Simulation summary

| crystal | symmetry | system | theory | frequency below which heat is carried (50%) [cm-1] | frequency below which heat is carried (90%) [cm-1] |
|---|---|---|---|---|---|
| W2SeS3 | P-6m2, no. 187 | at 300 K | r2SCAN+rVV10 | 97 | 140 |